PBE+D3(BJ) gives CuAu-I ordered InGaAs2 (space group P-4m2) (+3% uniaxial strain along [110]) a lowest optical phonon at the zone centre (negative if imaginary) of 54.83 cm⁻¹.